First-principles data

With DFT-r2SCAN, we obtain for Si: the Si(001) surface with 1 N, 2 O and 2 H added, structure 31ceb5 an energy difference ΔE with respect to the starting configuration of -4.98 eV.
Calculations on HfO2: the (−111) surface of monoclinic HfO2 with 1 C, 1 O and 2 H added, structure 4b04a5 with PBEsol yield an energy difference ΔE with respect to the starting configuration of -3.63 eV.
Calculations on SiO2: α-quartz with 1 F and 2 H added, in charge state −1, structure 788a4e with PBEsol yield an energy difference ΔE with respect to the starting configuration of -1.13 eV.
With PBEsol, we obtain for Al2O3: α-Al2O3 with 1 C and 1 H added, and 1 Al and 2 O removed, in charge state +2, structure 37dd94 an energy difference ΔE with respect to the starting configuration of 0.79 eV.
Calculations on GaN: the GaN(10−10) surface with 4 Mg added and 3 Ga removed, structure ca9578 with PBEsol yield an energy difference ΔE with respect to the starting configuration of 0.87 eV.
Calculations on SiC: 4H-SiC with 1 B, 2 C and 1 O added, and 1 Si removed, in charge state −1, structure 29fdfd with PBEsol yield an energy difference ΔE with respect to the starting configuration of -2.14 eV.
Calculations on MoS2: monolayer MoS2 with 1 H added and 3 Mo removed, structure ede6c4 with PBEsol yield an energy difference ΔE with respect to the starting configuration of -2.46 eV.